First-principles data

Compound	Symmetry	Theory	Volume per atom [Å³ per atom]
LiCrW2O8	C2/c	PBE+U	11.3